## two-layer heterojunction with MoS₂ above and polar α-In₂Se₃ below, √7×√7 on 2×2 cells, rotated by 19°, the polar layer strained to fit, the polar layer's dipole away from MoS2, which lies on its sixfold side
HSE06 on r2SCAN+rVV10 geometries results
remark: not checked against measurements
valence band edge of MoS2 relative to the vacuum below the polar layer: -5.151 eV
conduction band offset (MoS2's edge minus the polar layer's): 1.436 eV
conduction band edge of MoS2 relative to the vacuum below the polar layer: -2.984 eV